First-principles data

r2SCAN+rVV10 gives Cs3Cu8Se6 in C2/m a formation energy of -0.6 eV per atom. r2SCAN predicts that CoRhSe4 in P2/m has a formation energy of -0.4 eV per atom. r2SCAN+rVV10 gives CdCs2Br2Cl2 in I4/mmm a formation energy of -1.9 eV per atom. r2SCAN gives MoSi2N4 in P6_3/mmc (non-spin-polarized) a formation energy of -1.1 eV per atom. r2SCAN+D4 gives CuLiSbO4 in C2/c a formation energy of -1.5 eV per atom. PBE gives ThCr2Si2-type Co2LaSi2 in I4/mmm a formation energy of -0.7 eV per atom. r2SCAN predicts that Th3Ir4Si4 in Immm has a formation energy of -1.2 eV per atom. r2SCAN predicts that Ta3WC4 in I4/mmm has a formation energy of -0.4 eV per atom. HSE06 gives Na3As-type Rb3Sb a formation energy of -0.4 eV per atom. r2SCAN predicts that PtCeSi in P-6m2 has a formation energy of -1.2 eV per atom. rev-vdW-DF2 gives Rb2SeBr6 in Fm-3m a formation energy of -1.0 eV per atom. r2SCAN predicts that AuTlS2 in C2/m has a formation energy of -0.2 eV per atom.